{"formula": "molybdenum hemicarbide", "sg": "P-31m, #162", "xc": "optB88-vdW", "density of states within about 0.4 eV of the Fermi level [states/eV per atom]": 0.696}
{"formula": "Ir1 La2 Ni3 Sn4", "sg": "P-4m2, #115", "case": "neutral La vacancy, supercell size: 30 atoms", "xc": "r2SCAN meta-GGA", "density of states within about 0.4 eV of the Fermi level [states/eV per atom]": 0.627}
{"formula": "Bi2 Fe1 O6 Sn1 (010)", "sg": "P21/c, #14", "case": "12.0-Å-thick slab", "xc": "PBEsol+U", "remark": "doubtful: it includes the strain energy of another functional's geometry", "surface energy [J/m2]": 1.0}
{"formula": "La2Ir2AlGa2", "sg": "Cm", "xc": "DFT (PBEsol)", "density of states within about 0.4 eV of the Fermi level [states/eV per atom]": 0.575, "shear modulus (Hill average) [GPa]": 42.54, "Young's modulus (Hill average) [GPa]": 112.8, "highest zone-centre vibration of the computed cell [cm⁻¹]": 306.2, "energy of mixing from La2Ir2Al3 and La2Ir2Ga3 in the C2/m structure [meV/atom]": 3.335, "Poisson's ratio (Hill average)": 0.326}